Computed values

Within PBE0-D3(BJ)//ωB97X-D3(BJ), dissociative electron capture by gaseous Hf(O)H to give HfH + O⁻ (remark: not checked against measurements) is found to have an Eth (thermochemical, 0 K) of 6.46 eV. the gas-phase dissociative ionization e⁻ + ZrCl(NMe2)2 → Zr(NMe2)2⁺ + Cl + 2 e⁻ was studied in r²SCAN-D4//ωB97X-D3(BJ) (remark: not checked against measurements), where its Eth (thermochemical, 0 K) equals 10.91 eV. the gas-phase dissociative electron attachment e⁻ + ZrCl2(OMe)2 → ZrCl(OMe)2⁻ + Cl was studied in B2GP-PLYP-D3(BJ)//ωB97X-D3(BJ) (remark: not checked against measurements), where its Eth (thermochemical, 0 K) equals 4.55 eV. Within B2GP-PLYP-D3(BJ)//ωB97X-D3(BJ), the gas-phase dissociative ionization e⁻ + MgH(OiPr) → MgH + OiPr⁺ (rearranged) + 2 e⁻ (remark: not checked against measurements) is found to have an Eth (thermochemical, 0 K) of 9.85 eV. Within ωB97M-V//ωB97X-D3(BJ), the gas-phase dissociative ionization e⁻ + GaBr3(py) → GaBr3⁺ + pyridine + 2 e⁻ (py: pyridine) (remark: not checked against measurements) is found to have an Eth (thermochemical, 0 K) of 11.78 eV. ion-pair production in the gas phase (e + GeF2(NH2)2 → GeF(NH2)2⁺ + F⁻ + e) was studied in PBE0-D3(BJ)//ωB97X-D3(BJ) (remark: not checked against measurements), where its Eth (thermochemical, 0 K) equals 9.29 eV. the gas-phase dissociative ionization e⁻ + SiFBr3 → SiBr3 + F⁺ + 2 e⁻ was studied in PBE0-D3(BJ)//ωB97X-D3(BJ) (remark: not checked against measurements), where its Eth (thermochemical, 0 K) equals 23.55 eV. fragmentation of a free Pt(CO) molecule into CO⁺ + Pt⁻ by inelastic electron scattering was studied in r²SCAN-D4//ωB97X-D3(BJ) (remark: not checked against measurements; includes a large, rough spin-orbit shift), where its Eth (thermochemical, 0 K) equals 15.09 eV. the gas-phase dissociative electron attachment e⁻ + Hdmpd → CH3C(CH)CH3 + CH3CCH2⁻ (parent molecule: 2,4-dimethyl-1,3-pentadiene) was studied in B2GP-PLYP-D3(BJ)//ωB97X-D3(BJ) (remark: not checked against measurements), where its Eth (thermochemical, 0 K) equals 4.12 eV. the gas-phase dissociative electron attachment e⁻ + SiH(NsBu2) → SiH⁻ + NsBu2 was studied in r²SCAN-D4//ωB97X-D3(BJ) (remark: not checked against measurements), where its Eth (thermochemical, 0 K) equals 2.28 eV. Within r²SCAN-D4//ωB97X-D3(BJ), e + SiBrI2 → Br + SiI2+ + 2e (dissociative ionization, gas phase) (remark: not checked against measurements) is found to have an Eth (thermochemical, 0 K) of 11.02 eV. Within CCSD(T)//ωB97X-D3(BJ), the gas-phase dissociative electron attachment e⁻ + SiMe(SiH3) → SiMe + SiH3⁻ (remark: not checked against measurements) is found to have an Eth (thermochemical, 0 K) of 1.19 eV. Within r²SCAN-D4//ωB97X-D3(BJ), the gas-phase dissociative ionization e⁻ + In(SH)2 → In(SH)⁺ + SH + 2 e⁻ (remark: not checked against measurements) is found to have an Eth (thermochemical, 0 K) of 10.00 eV. Within ωB97M-V//ωB97X-D3(BJ), the gas-phase dissociative ionization e⁻ + GeH2(OMe)2 → GeH(OMe)2⁺ + H + 2 e⁻ (remark: not checked against measurements) is found to have an Eth (thermochemical, 0 K) of 10.51 eV. the gas-phase dissociative electron attachment e⁻ + ZrCp2Me → ZrCpMe + Cp⁻ was studied in r²SCAN-D4//ωB97X-D3(BJ) (remark: not checked against measurements), where its Eth (thermochemical, 0 K) equals 2.78 eV. Within CCSD(T)//ωB97X-D3(BJ), ion-pair production in the gas phase (e + ScHCl2 → ScHCl⁺ + Cl⁻ + e) (remark: not checked against measurements) is found to have an Eth (thermochemical, 0 K) of 8.74 eV. Within r²SCAN-D4//ωB97X-D3(BJ), the gas-phase dissociative ionization e⁻ + HfCl3(NEtMe) → HfCl3⁺ + NEtMe + 2 e⁻ (remark: not checked against measurements) is found to have an Eth (thermochemical, 0 K) of 11.81 eV. e + CoI(CO) → I + Co(CO)+ + 2e (dissociative ionization, gas phase) was studied in B2GP-PLYP-D3(BJ)//ωB97X-D3(BJ) (remark: not checked against measurements), where its Eth (thermochemical, 0 K) equals 10.38 eV. Within ωB97M-V//ωB97X-D3(BJ), dissociative electron capture by gaseous SO2Br2 to give SOBr2 + O⁻ (remark: not checked against measurements) is found to have an Eth (thermochemical, 0 K) of 2.46 eV. Within ωB97M-V//ωB97X-D3(BJ), the gas-phase dissociative electron attachment e⁻ + Si(iBu)F3 → SiF3 + iBu⁻ (remark: not checked against measurements) is found to have an Eth (thermochemical, 0 K) of 4.23 eV. Within PBE0-D3(BJ)//ωB97X-D3(BJ), the gas-phase dissociative ionization e⁻ + B(allyl)Me2 → B(allyl)Me⁺ + CH3 + 2 e⁻ (remark: not checked against measurements) is found to have an Eth (thermochemical, 0 K) of 10.17 eV. Within r²SCAN-D4//ωB97X-D3(BJ), the gas-phase dissociative ionization e⁻ + TaMeCl3 → TaCl3 + CH3⁺ + 2 e⁻ (remark: not checked against measurements; a ground state's spin is unsure) is found to have an Eth (thermochemical, 0 K) of 12.88 eV. dissociative electron capture by gaseous GeH2(PH3) to give GeH(PH3) + H⁻ was studied in ωB97M-V//ωB97X-D3(BJ) (remark: not checked against measurements), where its Eth (thermochemical, 0 K) equals 2.16 eV. Within ωB97M-V//ωB97X-D3(BJ), the gas-phase ion-pair formation e⁻ + Ir(MeCp)(chd) → Ir(MeCp)⁻ + chd⁺ + e⁻ (chd: 1,3-cyclohexadiene) (remark: not checked against measurements) is found to have an Eth (thermochemical, 0 K) of 11.68 eV.